DFT results

Calculations on holes in Hf1 O6 Se2 (P21/c) with r2SCAN + SOC yield a Seebeck coefficient at 600 K (doping 1e+18 per cm³) of 804 μV/K, a Seebeck coefficient at 600 K (doping 1e+19 per cm³) of 605 μV/K, a Seebeck coefficient at 600 K (doping 1e+20 per cm³) of 408 μV/K and a Seebeck coefficient at 600 K (doping 1e+21 per cm³) of 219 μV/K.